Task: estimate the HSE06 result for Ta_Hf near the a-HfO2/a-SiO2 interface (distance to interface 2 = 0.1 Å, in a-HfO2, O coordination number 7) (remark: one site in one model; a metastable level; the glass itself may hold the carrier; includes a wider rearrangement of the stack; not converged with the cell's size; this method missed its lab check).
Answer: -2/-3 trap level above the valence band edge of amorphous SiO2 5.08 eV and EC − Et (-2/-3, a-SiO2) 2.39 eV